compound, space group, case, method, result
KIrS2, P-3m1, -, DFT (LDA), mean electron mass 0.42 electron masses
FeGa6Ge2, "P-62m, no. 189", -, AM05, density of states within about 0.2 eV of the Fermi level 0.371 states/eV per atom
Ge2LaPt2Ti, "P-3m1, no. 164", -, BEEF-vdW, energy of formation -0.91 eV per atom
ordered WS1.5Se0.5, "Cm, no. 8", "+2.4% biaxial strain in the (100) plane, other dimensions held", r²SCAN+rVV10, calculated band gap 0.76 eV